First-principles data

Calculations on the gas-phase dissociative ionization e⁻ + In(vinyl)3 → In(vinyl)2⁺ + C2H3 + 2 e⁻ with PBE0-D3(BJ)//ωB97X-D3(BJ) (remark: not checked against measurements) yield a thermochemical threshold energy at 0 K of 8.88 eV.